Calculations on Ti2LaBaN5 in P4/mmm, No. 123 (+1.5% uniaxial strain along [001]) with LAK yield a theoretical E_g of 0.00 eV.
With HSE06 hybrid DFT, we obtain for Ag2Sr in P6/mmm, No. 191 a theoretical E_g of 0.00 eV.